Crystal; Space group; Case; Theory; Remark; Result
(110) surface of NiF2; -; reaction Ni* + 2 F* + SiI4(g) → Ni vacancy + NiFI(g) + SiFI3(g) at a top Ni atom (originally bonded to 5 F), A = 1.20 nm² per surface cell; HSE06-D3(BJ)//r2SCAN+rVV10; r2SCAN+rVV10 missed its lab check on which materials etch; overall reaction energy per atom removed 3.99 eV
a-In-Zn-O (cation ratio In:Zn = 1:1); -; "Zn atom (neighbours O at 1.95, 1.98 and 2.02 Å; H at 1.62 Å; nearest metal Zn at 2.78 Å; 1.62 Å from the defect) at an O vacancy holding one H (charge -1; as H on metal; the missing O was bonded to 1 In and 2 Zn; nearest metals Zn at 1.7 Å, Zn at 1.9 Å, In at 2.1 Å, Zn at 3.3 Å and Zn at 3.5 Å)"; HSE06 on r2SCAN geometries; "such values missed their lab check; a learned potential made the glass; it may ionize in a larger cell; metals trap two of the electrons, and in HSE06 such forms are almost never as stable as charge +1; the sign means little, as η is near 1"; "quadrupole coupling C_Q of ⁶⁷Zn -15.9 MHz; field-gradient asymmetry η 0.94"
the gas-phase protolysis BF2CH3 + HF → BF3 + CH4; -; -; PBE0-D3(BJ)//ωB97X-D3(BJ); -; reaction enthalpy at 298 K -120.8 kJ/mol
gaseous SiHClI; -; name: chloroiodosilyl radical; G0W0@ωB97X-D3(BJ)//ωB97X-D3(BJ); not checked against measurements; "binding energy of occupied level 1 (counted from the highest, with levels of like energy grouped) 8.8 eV; binding energy of occupied level 2 (counted from the highest, with levels of like energy grouped) 10.3 eV; binding energy of occupied level 3 (counted from the highest, with levels of like energy grouped) 10.7 eV; binding energy of occupied level 4 (counted from the highest, with levels of like energy grouped) 11.6 eV; binding energy of occupied level 5 (counted from the highest, with levels of like energy grouped) 11.9 eV; binding energy of occupied level 6 (counted from the highest, with levels of like energy grouped) 12.6 eV"
amorphous phase of In-Ga-Zn-O with 10:1:1 cation stoichiometry; -; "O atom (bonded to 3 In and 1 Ga; 2.92 Å from the defect) at an O vacancy with one H 3.1 Å away (charge -1; as H on metal; the missing O was bonded to 4 In; the metals nearest to the vacant site are In at 1.7 Å, In at 1.9 Å, In at 2.2 Å, In at 3.1 Å and In at 3.7 Å)"; LAK on r2SCAN geometries; "such values missed their lab check; a learned potential made the glass; it may ionize in a larger cell; metals trap two of the electrons, and in HSE06 such forms are almost never as stable as charge +1"; quadrupole coupling C_Q of ¹⁷O 2.69 MHz
In2S2Se monolayer, α-In2Se3 structure, sulfur-indium-selenium-indium-sulfur from the bottom; -; relaxed starting from the polar arrangement, bottom metal 4-fold, top metal 6-fold coordinated; r2SCAN+rVV10; "not checked against measurements; another form is lower than the polar one"; "In-Se distance (In with 4 neighbors) 2.50 Å; In-S distance (In with 4 neighbors) 2.52 Å; In-S distance (In with 6 neighbors) 2.55 Å; In-Se distance (In with 6 neighbors) 2.84 Å"
Ti3SiC2; P63/mmc; vacancy-mediated Ir diffusion, replacing silicon, with a silicon-site vacancy as its partner; RPBE on r2SCAN geometries; "the same calculation in r2SCAN missed its lab check; diffusion in real samples may be far faster"; activation energy of diffusion with equilibrium vacancies (against bulk Si) 2.60 eV
lone Pt adatom on stepped Ag(111) at the B step (triangular microfacet); -; -; transition-state theory on PBEsol with r2SCAN+rVV10's prefactor; "the same calculation in r2SCAN+rVV10 missed its lab check on barriers; the adatom is metastable, as it's lower once it enters or rearranges the surface; the prefactor is assumed, and may be tenfold off; only a scale, as the barrier is under 3 kT"; "rate per path of descending the step by exchange (25 °C) 1e+12 s⁻¹; rate per path of descending the step by exchange (100 °C) 1.1e+12 s⁻¹; rate per path of descending the step by exchange (250 °C) 1.1e+12 s⁻¹; rate per path of descending the step by exchange (400 °C) 1.1e+12 s⁻¹"
adatom of In on free-standing pentagonal monolayer PdSe2; -; -; rev-vdW-DF2; not checked against measurements; formation energy when neutral (from solid In) 0.50 eV
GaN; P63mc; Ga-site Ti at a full basal ⟨a⟩ screw dislocation, Burgers vector 1/3⟨11-20⟩, line along ⟨11-20⟩, core structure: shuffle set, in the middle of a six-membered ring, one defect per 12.7 Å of line; r²SCAN; -; "distance from Ti to its nearest atom (in the bulk, charge +1) 1.93 Å; Löwdin charge of Ti (in the bulk, charge +1) 1.34 e"
gaseous Cr(PF3)3; -; name: tris(trifluorophosphine)chromium; binary-encounter-Bethe (BEB) theory on G0W0 levels//ωB97X-D3(BJ); "not checked against measurements; a ground state's spin is unsure"; "total electron-impact ionization cross section at 8 eV 0.165 Å²; total electron-impact ionization cross section at 10 eV 0.699 Å²; total electron-impact ionization cross section at 12 eV 1.28 Å²; total electron-impact ionization cross section at 15 eV 2.34 Å²; total electron-impact ionization cross section at 20 eV 5.19 Å²; total electron-impact ionization cross section at 30 eV 11.7 Å²"
wurtzite AlN; -; (Sc_Al + N_i) complex, charge +2, spin 1/2, about Cs symmetry, nucleus: N with 4 Al at 1.83 to 1.91 Å, 2.91 Å from the atom with the most spin, mean of 2 alike; HSE; -; "isotropic ¹⁴N hyperfine coupling a 2.11 MHz; axial ¹⁴N hyperfine coupling b (A∥ = a + 2b) 0.66 MHz; quadrupole coupling eQVzz/h of ¹⁴N 0.29 MHz; field-gradient asymmetry η 0.76; net spin on the atom (in its Voronoi cell) 0.010 electrons; net s spin on the atom (in its PAW sphere) 0.001 electrons"
amorphous phase of In-Ga-Zn-O with 4:2:3 cation stoichiometry; -; "O atom (bonded to 3 In and 1 Zn; 2.86 Å from the defect) at an O vacancy (charge 0; the missing O was bonded to 1 In, 1 Ga and 1 Zn; nearest metals Ga at 1.7 Å, Zn at 1.9 Å, In at 2.4 Å, Zn at 3.0 Å and Zn at 3.5 Å)"; LAK on r2SCAN geometries; "such values missed their lab check; a learned potential made the glass"; quadrupole coupling C_Q of ¹⁷O -2.02 MHz
rhombohedral perovskite lanthanum aluminate; -; Bi replacing Al, total spin moment of 1 μB in the +1 charge state and 0 μB in the 0 charge state; r2SCAN + one-dimensional multiphonon theory with HSE06 coupling; "one charge is never the lowest (negative U); other routes probably dominate; such values missed their lab check badly, and real capture can be far faster"; direct multiphonon capture cross-section at 300 K (electron capture at charge +1) 1.9e-21 cm²
Mo(110) (clean); -; "band of the up-and-down vibration of H bonded to three Mo (mixed with the in-plane vibration of H bonded to three Mo; one mode per cell) at the reacting site after the step NH2* → NH* + H* (earlier: NH2 is adsorbed alone), A_cell = 1.1 nm²"; r2SCAN+rVV10; the product may have lower forms; share of the named motion in the band 68 %
H interstitial in an amorphous In-Sc mixed oxide (In:Sc = 5:1 by moles of metal); -; charge: -1, H–In bonds: 1.84 Å and 2.40 Å, nearest O to H: 2.58 Å; r²SCAN; "a learned potential made the glass; this method's wavenumbers just missed their lab check"; "highest harmonic wavenumber of H 1477 cm-1; Bader charge of H -0.48 e"
solid Os(tfac)2(CO)2; -; hypothetical molecular crystal isostructural with the Ru analogue, space group P-1, 2 f.u. per primitive cell, ordered approximation to a disordered crystal; rev-vdW-DF2; this method missed its lab check on differences between like compounds; change in zero-point energy on sublimation -2.7 kJ/mol
fluorinated monoclinic HfO2(-111), with 18.3 F per nm²; -; "C atom (bonded to 3 H and C; one of 4 alike) of intact adsorbed SiH3(NiPr2), coverage 0.76 per nm²"; r2SCAN on r2SCAN+rVV10 geometries; "the surface is metastable, as it has a lower form; a bond of the surface opens"; "Bader charge of C (ground state) 0.00 e; Bader charge of C (with the core hole, counting its charge) -1.09 e; adsorbate's gain of Bader electrons with the core hole (which overstates the charge transfer) 0.07; range of the initial-state C 1s shifts over the like atoms (highest less lowest) 0.27 eV"
a-In-Ga-O (cation ratio In:Ga = 1:5); -; "Ga atom (bonded to 4 O; 2.39 Å from the defect) at interstitial H (charge +1; as a hydroxyl; nearest metals Ga at 2.4 Å, Ga at 2.5 Å, Ga at 2.6 Å, Ga at 2.8 Å and Ga at 3.1 Å)"; HSE06 on r2SCAN geometries; "such values missed their lab check; a learned potential made the glass; includes a lasting rearrangement of the glass"; quadrupole coupling C_Q of ⁷¹Ga -18.2 MHz
Ge–Ge bond scission by NH2O⁻ in water for the germanium model cluster GeH(GeH3)2–GeH3; -; with 3 extra water molecules treated explicitly, 1 mol L⁻¹ etchant, direct pathway involving no adduct; r2SCAN-D4/SMD//B3LYP-D4; this method missed its lab check; "Gibbs energy of the reactant complex relative to the separated reactants (25 °C) 24.7 kJ/mol; Gibbs energy of the intermediate relative to the separated reactants (with the bond broken and a new group on the center, 25 °C) 85.6 kJ/mol; Gibbs energy of the second transition state relative to the separated reactants (H transfer, 25 °C) 118.2 kJ/mol; Gibbs energy of the product complex relative to the separated reactants (25 °C) 49.3 kJ/mol"
reaction Al(acac)* → Al* + acac* on Al/Cu-terminated η2-CuAl(001) (axes b < c < a); -; acac: acetylacetonate; RPBE//rev-vdW-DF2; DFT didn't follow the whole path; activation barrier from the adsorbed reactant 0.54 eV
wurtzite ZnO; -; (Na_Zn + Si_Zn) complex, charge +1, C1 symmetry, local vibrational mode: the 4th highest of 4, mostly of atoms other than the defect's Si; r²SCAN; its lab check passed, but had no case like this; isotope shift of the harmonic wavenumber (³⁰Si in place of ²⁸Si at the defect's Si) -0.9 cm-1
Al3Pd2; P-3m1; O at a vacancy of Pd near Pd on Al's site, substituting one 2d Al atom; r2SCAN + defect scattering theory; not checked against measurements; "residual resistivity in the dilute limit (averaged over directions) 28.8 μΩ cm per at.%; residual resistivity in the dilute limit (along a) 23.9 μΩ cm per at.%; residual resistivity in the dilute limit (along c) 38.4 μΩ cm per at.%"
a 3-atom In cluster on bare InP(110); -; lowest form found, unreacted with the surface; r2SCAN+rVV10; "this method missed its lab check; the flat form isn't level"; "binding energy per atom against isolated adatoms (positive if bound) 0.25 eV; energy to detach one atom as an isolated adatom 0.53 eV; binding energy per atom against free atoms (positive if bound) 2.37 eV"
Si(111), with one H on each top Si atom; -; "surface Si atom (bonded to 2 Si, and to O and Cl of the adsorbate; 0.6 Å above the adsorbate-free surface's top heavy atom) beside reacted SOCl2 (split into ClOS (on Si) and Cl (on Si)), coverage 0.87 per nm²"; HSE06 ΔSCF on r2SCAN+rVV10 geometries; "its lab check passed, but had no case like this; other products may be lower"; "core-level Si 2p3/2 binding energy (from the vacuum level of the adsorbate-free surface, calibrated to one measured line) 106.00 eV; core-level Si 2p3/2 binding-energy shift (relative to the substrate's own line) 1.94 eV"
Al2O3/Al0.25Ga0.75N(0001) stack; -; "O atom (bonded to 3 Al at 1.78 to 2.05 Å; 2.3 Å from the defect's centre; 3.4 Å into the amorphous Al2O3 from the interface at the Ga face (0001) of Al0.25Ga0.75N) at an O vacancy (charge 0; 2.7 Å into the amorphous Al2O3 from the interface at the Ga face (0001) of Al0.25Ga0.75N) in a stack"; HSE; "one small model of the interface; the glass has partly ordered; atoms move off their sites"; intrinsic-atomic-orbital (IAO) charge of O (ground state) -0.89 e
amorphous TiSi2O6 network; -; one Kr atom, most stable site in a single supercell, center 3.24 Å from the nearest unperturbed host atom, shortest guest–host distance d(Kr–O) = 3.35 Å, static; r2SCAN+rVV10; "a learned potential made the glass; bonds of the glass change"; "Bader charge of Kr 0.01 e; largest displacement of an atom of the glass 0.72 Å; strain energy of the glass 0.02 eV"
fifth transition state in the aqueous cleavage of the Si-O bond of Si(OSiH3)F2-OSiH3 (a cluster model of SiO2) by F⁻; -; "6 further explicit waters, etchant at 1 mol/L, associative path; at this point: Si-O breaks"; ωB97M-V/SMD//B3LYP-D4; -; "Si-O Wiberg bond order (bond to the leaving group) 0.15; intrinsic atomic orbital charge on the central Si 1.95 e; intrinsic atomic orbital charge on the leaving O -0.88 e"
P diffusion along the Σ9 (221)[1-10] symmetric tilt grain boundary in fcc Ir; -; -; GGA-PBEsol; the same calculation in r2SCAN missed its lab check; "migration barrier of the pair of substitutional P and a vacancy on Ir sites (along [1-10]) 1.33 eV; migration barrier of the pair of substitutional P and a vacancy on Ir sites (along [11-4]) 1.49 eV; migration barrier of the P interstitial or interstitialcy (along [1-10]) 0.86 eV; migration barrier of the P interstitial or interstitialcy (along [11-4]) 4.23 eV"
amorphous GeSe; -; one H2O molecule, at one cell's lowest site, centred 2.63 Å from the nearest atom of the undisturbed glass, closest contact H to Se 2.17 Å; r2SCAN on r2SCAN+rVV10 geometries; "not checked against measurements; a learned potential made the glass"; solution energy (from the free gas, negative if bound) -0.28 eV
splitting of surface-bound SiH3CH3 into adsorbed SiH2CH3 and one hydrogen adatom on the silicon-terminated (10-12) face of NbSi2 precovered with 16.3 fluorine atoms per square nanometer; -; lateral cell area: 1.53 nm²; r2SCAN+rVV10//rev-vdW-DF2; "the same calculation in rev-vdW-DF2 missed its lab check on clean surfaces' barriers; the surface itself rearranges; it may split as it lands; the layer has a lower arrangement that the search missed; the layer rearranges into a higher form than its reference, and a lower one may exist; may include a further rebuilding of the surface"; activation barrier from the adsorbed reactant 1.57 eV
amorphous Ga-Zn oxide (Ga:Zn = 1:1); -; "H atom (neighbours Zn at 1.65 Å (which has 3 O), Zn at 1.79 Å (4 O); nearest O at 2.67 and 2.68 Å) at interstitial H (charge -1; as H on metal; nearest metals Zn at 1.6 Å, Zn at 1.8 Å, Ga at 2.8 Å, Zn at 2.9 Å and Zn at 2.9 Å)"; HSE06 on r2SCAN geometries; "such values missed their lab check, which had only other elements; a learned potential made the glass; usually not the lowest form at this charge"; "quadrupole coupling C_Q of ²H 0.066 MHz; field-gradient asymmetry η 0.22"